Relaxed structures from a DFT study of Sb on Au's site at the 1/2⟨110⟩ 60° dislocation in Au (Fm-3m)

They can include metastable forms and reference structures, such as a clean host or a free molecule. Learned potentials proposed many of the starting structures, and made any amorphous part.

The defect in the dipole's cell (Au629Sb), relaxed in PBEsol with the first 429 atoms held:
630
Lattice="43.9403 0 -0.7218 1.2405 28.2963 0.7132 0 0 8.6613" pbc="T T T"
Au 36.045 0.956 -0.277
Au 20.598 1.246 -0.286
Au 27.482 3.318 -0.309
Au 32.586 3.256 -0.284
Au 22.343 3.484 -0.265
Au 42.462 10.467 -0.264
Au 44.093 12.923 -0.321
Au 37.706 3.279 -0.156
Au 29.203 5.614 -0.243
Au 34.266 5.583 -0.192
Au 24.117 5.735 -0.234
Au 30.933 7.942 -0.177
Au 25.957 8.037 -0.189
Au 40.888 8.031 -0.162
Au 37.557 10.347 -0.157
Au 39.202 12.779 -0.186
Au 40.848 15.215 -0.201
Au 42.473 17.647 -0.219
Au 41.219 1.049 -0.068
Au 39.33 5.637 -0.109
Au 35.922 7.942 -0.146
Au 42.842 3.41 -0.025
Au 3.418 10.666 0.269
Au 1.867 8.208 0.388
Au 1.799 15.387 0.369
Au 20.11 27.293 0.397
Au 40.818 26.998 0.543
Au 42.774 22.468 0.58
Au 0.494 5.775 0.713
Au 44.384 24.811 0.692
Au 2.457 1.239 0.805
Au 4.097 3.591 0.917
Au 7.662 1.351 1.085
Au 30.035 3.273 1.136
Au 18.012 1.334 1.193
Au 12.848 1.4 1.218
Au 35.143 3.259 1.212
Au 24.919 3.391 1.15
Au 19.751 3.582 1.217
Au 31.735 5.588 1.218
Au 26.666 5.664 1.198
Au 21.545 5.822 1.233
Au 5.761 5.899 1.224
Au 43.357 8.107 1.224
Au 40.011 10.398 1.245
Au 41.647 12.837 1.196
Au 43.294 15.285 1.17
Au 38.634 0.983 1.28
Au 9.334 3.659 1.262
Au 14.542 3.7 1.284
Au 36.798 5.597 1.295
Au 16.305 5.97 1.303
Au 33.429 7.931 1.283
Au 28.44 7.978 1.257
Au 38.409 7.977 1.301
Au 23.492 8.119 1.263
Au 18.646 8.322 1.307
Au 41.597 20.023 1.274
Au 43.805 1.14 1.448
Au 40.27 3.332 1.357
Au 41.872 5.698 1.374
Au 11.007 5.981 1.366
Au 9.122 8.33 1.445
Au 13.89 8.419 1.369
Au 20.42 10.669 1.357
Au 15.572 10.831 1.417
Au 10.721 10.801 1.496
Au 12.356 13.234 1.533
Au 17.24 13.196 1.471
Au 18.917 15.545 1.533
Au 4.005 22.616 1.545
Au 2.067 27.171 1.468
Au 5.866 10.718 1.619
Au 7.485 13.149 1.627
Au 9.132 15.587 1.625
Au 14.023 15.634 1.564
Au 10.79 18.008 1.618
Au 15.715 18.008 1.606
Au 7.477 20.34 1.625
Au 12.456 20.394 1.639
Au 9.081 22.722 1.625
Au 5.604 24.982 1.56
Au 7.237 27.334 1.633
Au 4.296 8.295 1.67
Au 4.246 15.476 1.737
Au 5.88 17.917 1.686
Au 2.531 20.204 1.712
Au 17.445 20.357 1.665
Au 14.144 22.739 1.703
Au 10.732 25.063 1.705
Au 0.971 10.565 1.813
Au 2.598 13.026 1.765
Au 0.98 17.745 1.847
Au 15.841 25.058 1.786
Au 12.407 27.382 1.825
Au 17.54 27.356 1.858
Au 41.772 24.726 1.986
Au 43.414 27.073 2.108
Au 1.488 3.501 2.22
Au 3.093 5.848 2.314
Au 5.052 1.319 2.366
Au 36.045 0.956 2.61
Au 20.598 1.246 2.601
Au 10.262 1.38 2.627
Au 27.482 3.318 2.578
Au 32.586 3.256 2.603
Au 22.343 3.484 2.622
Au 6.723 3.623 2.591
Au 29.203 5.614 2.644
Au 42.462 10.467 2.623
Au 44.093 12.923 2.566
Au 44.024 20.101 2.555
Au 15.429 1.388 2.66
Au 37.706 3.279 2.731
Au 11.938 3.695 2.737
Au 17.148 3.66 2.698
Au 34.266 5.583 2.695
Au 24.117 5.735 2.653
Au 18.942 5.908 2.709
Au 30.933 7.942 2.711
Au 35.922 7.942 2.741
Au 25.957 8.037 2.698
Au 40.888 8.031 2.725
Au 21.054 8.219 2.725
Au 37.557 10.347 2.73
Au 39.202 12.779 2.701
Au 40.848 15.215 2.687
Au 42.473 17.647 2.668
Au 41.219 1.049 2.819
Au 39.33 5.637 2.779
Au 8.383 5.939 2.796
Au 13.651 5.997 2.784
Au 11.514 8.386 2.846
Au 16.263 8.397 2.781
Au 22.843 10.556 2.78
Au 17.998 10.77 2.828
Au 42.842 3.41 2.863
Au 13.146 10.839 2.897
Au 19.678 13.114 2.891
Au 14.798 13.238 2.943
Au 1.439 22.538 2.922
Au 3.031 24.902 2.941
Au 6.713 8.3 2.967
Au 8.297 10.752 2.992
Au 9.92 13.196 3.019
Au 11.576 15.624 3.033
Au 16.472 15.608 2.99
Au 18.173 17.963 3.049
Au 6.548 22.679 3.028
Au 4.653 27.264 2.984
Au 5.044 13.1 3.134
Au 6.69 15.538 3.118
Au 8.333 17.971 3.086
Au 13.252 18.023 3.052
Au 4.998 20.283 3.091
Au 9.963 20.378 3.069
Au 14.952 20.387 3.098
Au 11.613 22.74 3.112
Au 8.168 25.039 3.072
Au 3.418 10.666 3.156
Au 3.428 17.845 3.199
Au 16.676 22.719 3.165
Au 18.393 25.019 3.232
Au 13.289 25.069 3.204
Au 9.827 27.364 3.191
Au 1.867 8.208 3.275
Au 1.799 15.387 3.256
Au 20.11 27.293 3.284
Au 14.975 27.384 3.3
Au 40.818 26.998 3.43
Au 42.774 22.468 3.467
Au 0.494 5.775 3.6
Au 44.384 24.811 3.579
Au 2.457 1.239 3.692
Au 4.097 3.591 3.804
Au 7.662 1.351 3.972
Au 30.035 3.273 4.023
Au 24.919 3.391 4.037
Au 18.012 1.334 4.08
Au 12.848 1.4 4.105
Au 35.143 3.259 4.099
Au 19.751 3.582 4.104
Au 9.334 3.659 4.149
Au 31.735 5.588 4.105
Au 26.666 5.664 4.085
Au 21.545 5.822 4.12
Au 5.761 5.899 4.111
Au 28.44 7.978 4.144
Au 43.357 8.107 4.111
Au 40.011 10.398 4.132
Au 41.647 12.837 4.083
Au 43.294 15.285 4.057
Au 38.634 0.983 4.167
Au 40.27 3.332 4.244
Au 14.542 3.7 4.171
Au 36.798 5.597 4.182
Au 16.305 5.97 4.191
Au 33.429 7.931 4.17
Au 38.409 7.977 4.188
Au 23.492 8.119 4.15
Au 18.646 8.322 4.194
Au 20.42 10.669 4.245
Au 41.597 20.023 4.161
Au 43.805 1.14 4.335
Au 41.872 5.698 4.261
Au 11.007 5.981 4.253
Au 9.122 8.33 4.332
Au 13.89 8.419 4.257
Au 15.572 10.831 4.304
Au 10.721 10.801 4.383
Au 12.356 13.234 4.42
Au 17.24 13.196 4.358
Au 18.917 15.545 4.42
Au 4.005 22.616 4.433
Au 5.604 24.982 4.447
Au 2.067 27.171 4.355
Au 5.866 10.718 4.506
Au 7.485 13.149 4.514
Au 9.132 15.587 4.512
Au 14.023 15.634 4.451
Au 10.79 18.008 4.505
Au 15.715 18.008 4.493
Au 7.477 20.34 4.512
Au 12.456 20.394 4.526
Au 9.081 22.722 4.512
Au 7.237 27.334 4.52
Au 4.296 8.295 4.557
Au 4.246 15.476 4.624
Au 5.88 17.917 4.573
Au 2.531 20.204 4.599
Au 17.445 20.357 4.552
Au 14.144 22.739 4.59
Au 10.732 25.063 4.592
Au 0.971 10.565 4.7
Au 2.598 13.026 4.652
Au 0.98 17.745 4.734
Au 15.841 25.058 4.673
Au 12.407 27.382 4.712
Au 17.54 27.356 4.746
Au 41.772 24.726 4.873
Au 43.414 27.073 4.996
Au 1.488 3.501 5.107
Au 3.093 5.848 5.201
Au 5.052 1.319 5.253
Au 44.024 20.101 5.442
Au 36.045 0.956 5.497
Au 20.598 1.246 5.488
Au 10.262 1.38 5.514
Au 15.429 1.388 5.547
Au 27.482 3.318 5.465
Au 32.586 3.256 5.49
Au 22.343 3.484 5.51
Au 6.723 3.623 5.478
Au 29.203 5.614 5.531
Au 24.117 5.735 5.54
Au 42.462 10.467 5.51
Au 44.093 12.923 5.453
Au 37.706 3.279 5.618
Au 11.938 3.695 5.624
Au 17.148 3.66 5.586
Au 34.266 5.583 5.582
Au 18.942 5.908 5.596
Au 30.933 7.942 5.598
Au 35.922 7.942 5.628
Au 25.957 8.037 5.586
Au 40.888 8.031 5.612
Au 21.054 8.219 5.612
Au 37.557 10.347 5.617
Au 39.202 12.779 5.588
Au 40.848 15.215 5.574
Au 42.473 17.647 5.555
Au 41.219 1.049 5.706
Au 39.33 5.637 5.666
Au 8.383 5.94 5.683
Au 13.651 5.997 5.671
Au 11.514 8.386 5.733
Au 16.263 8.397 5.668
Au 22.843 10.556 5.667
Au 17.998 10.77 5.715
Au 42.842 3.41 5.75
Au 13.145 10.839 5.784
Au 19.678 13.114 5.778
Au 14.798 13.238 5.83
Au 1.439 22.538 5.809
Au 3.031 24.902 5.828
Au 6.713 8.3 5.855
Au 8.297 10.752 5.879
Au 9.92 13.196 5.906
Au 11.576 15.624 5.92
Au 16.472 15.608 5.877
Au 13.252 18.023 5.939
Au 18.173 17.963 5.936
Au 6.548 22.679 5.916
Au 4.653 27.264 5.871
Au 3.418 10.666 6.043
Au 5.044 13.1 6.021
Au 6.69 15.538 6.005
Au 8.333 17.971 5.973
Au 4.998 20.283 5.978
Au 9.963 20.378 5.956
Au 14.952 20.387 5.985
Au 11.613 22.74 5.999
Au 8.168 25.039 5.959
Au 1.799 15.387 6.143
Au 3.428 17.845 6.086
Au 16.676 22.719 6.052
Au 18.393 25.019 6.119
Au 13.289 25.069 6.091
Au 9.827 27.364 6.078
Au 1.867 8.208 6.162
Au 20.11 27.293 6.171
Au 14.975 27.384 6.187
Au 40.818 26.998 6.317
Au 42.774 22.468 6.354
Au 0.494 5.775 6.487
Au 44.384 24.811 6.466
Au 2.457 1.239 6.579
Au 4.097 3.591 6.692
Au 7.662 1.351 6.859
Au 30.035 3.273 6.91
Au 24.919 3.391 6.925
Au 43.294 15.285 6.944
Au 18.012 1.334 6.968
Au 12.848 1.4 6.992
Au 35.143 3.259 6.987
Au 19.751 3.582 6.991
Au 9.334 3.659 7.037
Au 31.735 5.588 6.992
Au 26.666 5.664 6.973
Au 21.545 5.822 7.007
Au 5.761 5.899 6.998
Au 28.44 7.978 7.031
Au 23.492 8.119 7.038
Au 43.357 8.107 6.999
Au 40.011 10.398 7.019
Au 41.647 12.837 6.971
Au 41.597 20.023 7.048
Au 38.634 0.983 7.053
Au 40.27 3.332 7.131
Au 14.542 3.7 7.058
Au 36.798 5.597 7.069
Au 41.872 5.698 7.149
Au 11.007 5.981 7.14
Au 16.305 5.97 7.078
Au 33.429 7.931 7.057
Au 38.409 7.977 7.075
Au 18.646 8.322 7.081
Au 13.89 8.419 7.144
Au 20.42 10.669 7.131
Au 43.805 1.14 7.223
Au 9.122 8.33 7.219
Au 15.572 10.831 7.191
Au 17.24 13.196 7.245
Au 2.067 27.171 7.242
Au 10.721 10.801 7.27
Au 12.356 13.234 7.307
Au 18.917 15.545 7.307
Au 14.023 15.634 7.338
Au 4.005 22.616 7.32
Au 5.604 24.982 7.334
Au 4.296 8.295 7.444
Au 5.866 10.718 7.393
Au 7.485 13.149 7.402
Au 9.132 15.587 7.399
Au 10.79 18.008 7.392
Au 15.715 18.008 7.38
Au 7.477 20.34 7.399
Au 12.456 20.394 7.413
Au 17.445 20.357 7.439
Au 9.081 22.722 7.399
Au 7.237 27.334 7.407
Au 2.598 13.026 7.539
Au 4.246 15.476 7.511
Au 5.88 17.917 7.461
Au 2.531 20.204 7.486
Au 14.144 22.739 7.477
Au 10.732 25.063 7.479
Au 0.971 10.565 7.586
Au 0.98 17.745 7.621
Au 15.841 25.058 7.56
Au 12.407 27.382 7.599
Au 17.54 27.356 7.633
Au 41.772 24.726 7.76
Au 43.414 27.073 7.883
Au 1.488 3.502 7.994
Au 5.052 1.319 8.14
Au 3.093 5.848 8.088
Au 44.024 20.101 8.33
Au 10.262 1.38 8.401
Au 15.429 1.388 8.434
Au 6.723 3.623 8.365
Au 11.938 3.695 8.511
Au 17.148 3.66 8.472
Au 18.942 5.908 8.483
Au 21.054 8.219 8.499
Au 8.383 5.939 8.569
Au 13.651 5.997 8.558
Au 11.514 8.386 8.62
Au 16.263 8.397 8.555
Au 22.843 10.556 8.554
Au 17.998 10.77 8.602
Au 6.713 8.3 8.741
Au 13.146 10.839 8.671
Au 19.678 13.114 8.665
Au 14.798 13.238 8.717
Au 1.439 22.538 8.695
Au 3.031 24.902 8.715
Au 8.297 10.752 8.766
Au 9.92 13.196 8.793
Au 11.576 15.624 8.807
Au 16.472 15.608 8.764
Au 13.252 18.023 8.826
Au 18.173 17.963 8.823
Au 9.963 20.378 8.843
Au 6.548 22.679 8.802
Au 8.168 25.039 8.846
Au 4.653 27.264 8.757
Au 5.044 13.1 8.908
Au 6.69 15.538 8.892
Au 8.333 17.971 8.86
Au 4.998 20.283 8.865
Au 14.952 20.387 8.872
Au 11.613 22.74 8.886
Au 16.676 22.719 8.939
Au 3.428 17.845 8.973
Au 18.393 25.019 9.006
Au 13.289 25.069 8.977
Au 9.827 27.364 8.965
Au 14.975 27.384 9.074
Au 30.9 0.946 -0.379
Au 25.76 1.053 -0.356
Au 32.639 10.3 -0.128
Au 27.718 10.371 -0.126
Au 29.421 12.716 -0.068
Au 34.319 12.693 -0.107
Au 35.976 15.121 -0.092
Au 37.6 17.565 -0.064
Au 24.54 12.886 -0.037
Au 31.1 15.072 -0.021
Au 26.214 15.214 0.032
Au 32.756 17.473 0.023
Au 39.185 20.019 -0.033
Au 21.353 15.448 0.071
Au 27.893 17.549 0.092
Au 23.045 17.78 0.142
Au 34.395 19.935 0.076
Au 32.279 22.338 0.138
Au 37.494 22.379 0.121
Sb 29.621 20.012 0.152
Au 24.802 20.119 0.209
Au 19.921 20.303 0.225
Au 26.904 22.444 0.231
Au 33.957 24.64 0.184
Au 28.709 24.699 0.238
Au 21.757 22.608 0.275
Au 39.15 24.697 0.319
Au 23.525 24.861 0.309
Au 30.445 26.95 0.267
Au 35.619 26.947 0.293
Au 25.267 27.103 0.331
Au 33.469 0.944 1.094
Au 28.334 0.982 1.067
Au 23.181 1.145 1.12
Au 30.175 10.319 1.316
Au 35.101 10.311 1.307
Au 25.275 10.451 1.324
Au 36.762 12.73 1.303
Au 38.41 15.167 1.303
Au 40.028 17.599 1.314
Au 31.871 12.684 1.36
Au 26.977 12.789 1.391
Au 22.109 13.002 1.425
Au 33.541 15.081 1.391
Au 35.178 17.517 1.428
Au 28.655 15.127 1.45
Au 23.784 15.331 1.496
Au 30.33 17.469 1.51
Au 36.781 19.986 1.481
Au 25.469 17.661 1.564
Au 20.615 17.885 1.599
Au 32.029 19.892 1.572
Au 27.189 20.014 1.648
Au 34.879 22.341 1.558
Au 31.347 24.638 1.638
Au 22.376 20.221 1.665
Au 29.559 22.428 1.667
Au 40.111 22.42 1.68
Au 24.321 22.522 1.702
Au 19.21 22.676 1.726
Au 36.545 24.663 1.658
Au 26.111 24.772 1.721
Au 33.032 26.931 1.703
Au 27.854 27.019 1.738
Au 20.952 24.953 1.777
Au 38.211 26.969 1.829
Au 22.685 27.202 1.811
Au 30.901 0.946 2.508
Au 25.759 1.055 2.529
Au 32.639 10.298 2.758
Au 27.719 10.373 2.762
Au 29.422 12.719 2.819
Au 34.32 12.693 2.78
Au 35.977 15.121 2.794
Au 37.601 17.565 2.823
Au 24.542 12.891 2.851
Au 31.102 15.071 2.872
Au 26.221 15.227 2.919
Au 32.759 17.468 2.916
Au 39.188 20.02 2.852
Au 21.354 15.448 2.959
Au 27.901 17.57 2.981
Au 23.047 17.782 3.029
Au 34.401 19.931 2.972
Au 32.233 22.332 3.028
Au 37.493 22.379 3.007
Au 29.617 19.956 3.062
Au 24.797 20.123 3.104
Au 19.918 20.303 3.111
Au 26.922 22.445 3.117
Au 33.941 24.631 3.073
Au 28.708 24.712 3.136
Au 21.756 22.609 3.162
Au 39.149 24.696 3.206
Au 23.525 24.863 3.195
Au 30.448 26.949 3.153
Au 35.612 26.943 3.18
Au 25.267 27.104 3.219
Au 33.467 0.943 3.982
Au 28.335 0.981 3.954
Au 23.18 1.146 4.008
Au 30.175 10.32 4.203
Au 35.102 10.31 4.194
Au 25.274 10.453 4.211
Au 31.873 12.678 4.246
Au 36.762 12.731 4.191
Au 38.41 15.167 4.19
Au 40.029 17.599 4.201
Au 26.978 12.795 4.278
Au 22.11 13.004 4.312
Au 28.658 15.14 4.336
Au 33.545 15.077 4.279
Au 35.182 17.513 4.315
Au 23.788 15.336 4.382
Au 30.329 17.499 4.389
Au 32.013 19.903 4.442
Au 36.792 19.986 4.367
Au 34.874 22.343 4.441
Au 25.474 17.672 4.451
Au 20.616 17.885 4.486
Au 27.218 20.028 4.516
Au 29.563 22.395 4.525
Au 31.336 24.636 4.529
Au 36.543 24.663 4.543
Au 22.366 20.223 4.553
Au 40.111 22.419 4.567
Au 24.325 22.527 4.588
Au 19.21 22.676 4.614
Au 26.111 24.769 4.608
Au 33.028 26.927 4.59
Au 27.848 27.027 4.627
Au 20.952 24.952 4.664
Au 38.21 26.969 4.715
Au 22.685 27.202 4.698
Au 30.9 0.946 5.395
Au 25.759 1.055 5.42
Au 32.639 10.298 5.647
Au 27.718 10.374 5.648
Au 29.421 12.721 5.706
Au 34.32 12.691 5.668
Au 24.541 12.891 5.737
Au 31.102 15.072 5.746
Au 35.978 15.12 5.683
Au 37.602 17.565 5.711
Au 39.188 20.02 5.743
Au 26.22 15.229 5.803
Au 21.354 15.448 5.845
Au 32.759 17.472 5.795
Au 34.403 19.93 5.842
Au 27.901 17.572 5.863
Au 23.046 17.782 5.915
Au 29.621 19.951 5.908
Au 32.235 22.334 5.911
Au 37.496 22.379 5.894
Au 24.798 20.121 5.973
Au 19.918 20.303 6.002
Au 26.928 22.443 6.007
Au 21.757 22.609 6.05
Au 33.943 24.632 5.958
Au 28.71 24.711 6.005
Au 30.447 26.95 6.041
Au 39.151 24.697 6.093
Au 23.525 24.863 6.084
Au 35.614 26.943 6.066
Au 25.267 27.104 6.106
Au 28.334 0.982 6.841
Au 33.468 0.944 6.868
Au 23.181 1.145 6.895
Au 30.175 10.32 7.09
Au 35.102 10.31 7.082
Au 25.274 10.452 7.097
Au 31.871 12.684 7.134
Au 36.762 12.73 7.078
Au 38.41 15.167 7.077
Au 40.029 17.599 7.089
Au 26.976 12.792 7.164
Au 22.109 13.002 7.199
Au 28.654 15.129 7.222
Au 33.541 15.08 7.165
Au 35.179 17.516 7.203
Au 23.784 15.331 7.268
Au 30.333 17.463 7.261
Au 25.466 17.659 7.337
Au 32.033 19.891 7.308
Au 36.782 19.986 7.255
Au 34.882 22.341 7.324
Au 20.615 17.885 7.373
Au 27.189 20.007 7.386
Au 22.377 20.221 7.439
Au 29.581 22.429 7.387
Au 31.351 24.643 7.419
Au 36.548 24.664 7.429
Au 40.111 22.419 7.455
Au 24.322 22.52 7.472
Au 19.211 22.676 7.5
Au 26.111 24.77 7.493
Au 33.031 26.933 7.478
Au 27.855 27.018 7.514
Au 20.952 24.953 7.551
Au 38.212 26.97 7.602
Au 22.685 27.202 7.585
